compound, symmetry, case, theory, result
Ti2HfN3, Immm, lattice fixed to that of Ti2NbN3, r2SCAN, mean nearest-neighbour distance 2.112 angstrom; mean distance between the hafnium site and the 6 closest atoms 2.168 angstrom
BaCu2As2, P4/nmm, +1.2% shear deformation between [001] and [100], r2SCAN, mean nearest-neighbour distance 2.682 angstrom; minimum first-shell coordination distance d_min of Cu 2.503 angstrom; maximum first-shell Cu–neighbour separation r_max 2.593 angstrom
Ca4OS3, Pmn21, +2.4% shear strain between [100] and [010], HSE06, mean nearest-neighbour distance 2.437 angstrom; minimum first-shell coordination distance d_min of O 2.270 angstrom; maximum first-shell O–neighbour separation r_max 2.340 angstrom
MgAg2Al2, C2/m, "+3.6% biaxial strain in the (001) plane, other dimensions held", r2SCAN, mean nearest-neighbour distance 2.803 angstrom; minimum first-shell coordination distance d_min of Ag 2.747 angstrom; maximum first-shell Ag–neighbour separation r_max 3.105 angstrom
Rb2Li2SeTe, P4mm, lattice fixed to that of K2Li2SeTe, r2SCAN, mean nearest-neighbour distance 2.928 angstrom; mean first-shell distance ⟨R⟩ for the Rb site 3.609 angstrom
cesium bromide, P63/mmc, lattice fixed to that of CsI, HSE06, mean nearest-neighbour distance 3.913 angstrom; mean distance between the bromine site and the 6 closest atoms 3.913 angstrom
CaPt5, P6/mmm, lattice fixed to that of CePt5, PBEsol, mean nearest-neighbour distance 2.734 angstrom; mean distance between the calcium site and the 18 closest atoms 3.320 angstrom
SrAuSn, P4/nmm, lattice fixed to that of SrRhSn, r2SCAN, mean nearest-neighbour distance 2.967 angstrom; mean distance between the gold site and the 4 closest atoms 2.804 angstrom
AuAg2Zn, P4/mmm, -, r2SCAN, mean nearest-neighbour distance 2.824 angstrom; lattice parameter a 3.994 angstrom; c 4.139 angstrom; mean distance between the silver site and the 12 closest atoms 2.859 angstrom
AlSc2Zr, P4/mmm, lattice fixed to that of MgSc2Zr, r2SCAN, mean nearest-neighbour distance 3.131 angstrom; mean distance between the aluminum site and the 12 closest atoms 3.147 angstrom
MgCdMn4Te6, P3m1, lattice fixed to that of MgCdZn4Te6, r2SCAN, mean nearest-neighbour distance 2.692 angstrom; mean distance between the manganese site and the 4 closest atoms 2.691 angstrom
Ca2HfZrSbP3, Pm, +1% biaxial (001) strain at constant perpendicular cell length, r2SCAN, mean nearest-neighbour distance 2.750 angstrom; minimum first-shell coordination distance d_min of Hf 2.632 angstrom; maximum first-shell Hf–neighbour separation r_max 2.897 angstrom
InAl3Ga2N6, Cm, +3% biaxial (001) strain at constant perpendicular cell length, r2SCAN, mean nearest-neighbour distance 1.952 angstrom; minimum first-shell coordination distance d_min of In 2.187 angstrom; maximum first-shell In–neighbour separation r_max 2.210 angstrom
digallium tritelluride, R-3m, lattice fixed to that of In2Te3, r²SCAN+rVV10, mean nearest-neighbour distance 2.855 angstrom; mean distance between the gallium site and the 6 closest atoms 2.946 angstrom
Hg3SSeTe, Imm2, on the lattice of Cd3SSeTe, r2SCAN, mean nearest-neighbour distance 2.647 angstrom; mean distance between the mercury site and the 4 closest atoms 2.682 angstrom
hafnium lead carbide MAX phase, -, +1.5% biaxial (0001) strain at constant perpendicular cell length, r2SCAN, mean nearest-neighbour distance 2.516 angstrom; minimum first-shell coordination distance d_min of C 2.302 angstrom; maximum first-shell C–neighbour separation r_max 2.302 angstrom
TaW2Ti, Imm2, lattice fixed to that of TaW2Mo, r2SCAN, mean nearest-neighbour distance 2.710 angstrom; mean distance between the titanium site and the 8 closest atoms 2.794 angstrom
Ga3AlN2Sb2, Cmm2, lattice fixed to that of Ga3AlN2As2, r2SCAN, mean nearest-neighbour distance 2.077 angstrom; mean distance between the antimony site and the 4 closest atoms 2.486 angstrom
silicon dioxide, P21/c, +1.5% biaxial (100) strain at constant perpendicular cell length, r2SCAN, mean nearest-neighbour distance 1.612 angstrom; minimum first-shell coordination distance d_min of O 1.610 angstrom; maximum first-shell O–neighbour separation r_max 1.614 angstrom
BeHgMnSe3, Imm2, lattice fixed to that of BeHgCdSe3, HSE06, mean nearest-neighbour distance 2.468 angstrom; mean distance between the manganese site and the 4 closest atoms 2.576 angstrom
Pd2PtCu, P4/mmm, lattice fixed to that of Pd2PtAu, r2SCAN, mean nearest-neighbour distance 2.748 angstrom; mean distance between the copper site and the 12 closest atoms 2.753 angstrom
SrAuP, P63/mmc, on the lattice of SrAuAs, r2SCAN, mean nearest-neighbour distance 2.846 angstrom; mean distance between the phosphorus site and the 3 closest atoms 2.591 angstrom
CsYS2O8, P-3m1, on the lattice of CsScS2O8, r2SCAN, mean nearest-neighbour distance 1.668 angstrom; mean distance between the yttrium site and the 6 closest atoms 2.201 angstrom
TiOsGa2, F-43m, lattice fixed to that of TiOsAl2, r2SCAN, mean nearest-neighbour distance 2.651 angstrom; mean distance between the gallium site and the 8 closest atoms 2.651 angstrom